DFT results

With GGA-PBEsol, we obtain for TaRu2In (#225) (in the TaRu2Al lattice) a density of states within about 0.2 eV of the Fermi level of 0.119 states/eV per atom.